First-principles data

We ran HSE06 on C on O's site with added H near the interface of amorphous SiO2 on amorphous InGaZnO4 (model 2) (3.4 Å into the amorphous InGaZnO4 from interface 2) (remark: one site in one model; the glass itself may hold the carrier; the passivant doesn't stay bonded at the defect; includes a wider rearrangement of the stack; an unsure charge correction; this method missed its lab check) and found that its (+7/-1) charge transition level above the a-InGaZnO₄ VBM is 2.51 eV.